Formula; Case; Functional; Remark; Result
Ti-terminated rock-salt TiN(111) / C11b MoSi2(110) junction; listed from the bottom up, matched at 7:3 surface cells, strained by up to 0.6%, each crystal's close-packed rows turned from the last one's by 19°; r2SCAN meta-GGA; an idealized interface; "interlayer spacing (between the lower TiN and the upper MoSi2) 2.32 Å; distance of closest approach between N atoms of TiN and Si atoms of the MoSi2 on top of it 3.41 Å; distance of closest approach between N atoms of TiN and Mo atoms of the MoSi2 on top of it 3.65 Å; distance of closest approach between Ti atoms of TiN and Si atoms of the MoSi2 on top of it 2.47 Å; distance of closest approach between Ti atoms of TiN and Mo atoms of the MoSi2 on top of it 2.64 Å"
fcc Cu(111) / 4 atomic planes of hcp Ti(0001) / hcp Ru(0001) junction; listed from the bottom up, matched at 19:13:16 surface cells, strained by up to 2.4%, each crystal's close-packed rows turned from the last one's by 10° then 14°; r2SCAN meta-GGA; an idealized interface; "interfacial separation between Ti and the overlying Ru 2.13 Å; d_min(Ti–Ru) at the top Ti/Ru interface 2.31 Å"
the bcc Mo(110) / 15 atomic planes of Ta-terminated rock-salt TaN(111) / bcc Mo(110) junction; listed from the bottom up, matched at 6:5:6 surface cells, strained by up to 0.9%, each crystal's close-packed rows turned from the last one's by 19° then 19°; r2SCAN meta-GGA; "an idealized interface; a layer is distorted or partly rebuilt"; "d_int (TaN to upper Mo) 2.39 Å; closest N-Mo approach between the TaN and the upper Mo 3.75 Å; closest Ta-Mo approach between the TaN and the upper Mo 2.63 Å"
(111)-oriented rocksalt-TiN/fcc-Al heterointerface with N termination on the TiN side; listed from the bottom up, strained by up to 3%, close-packed rows parallel; r2SCAN meta-GGA; an idealized interface; "interlayer spacing (between the lower TiN and the upper Al) 1.04 Å; minimum N–Al separation between the underlying TiN and the overlying Al 1.97 Å; minimum Ti–Al separation between the underlying TiN and the overlying Al 2.97 Å"